Simulation summary

With MACE-MPA-0 (machine-learned potential), we obtain for palladium monosilicide (P213) a formation energy per atom of -0.40 eV/atom. Experiment gives PdSi (Pnma) a formation enthalpy of -0.299 eV/atom (298 K).

Calculations on cubic K2LiFeF6 with PBE+U yield a formation energy per atom of -3.00 eV/atom.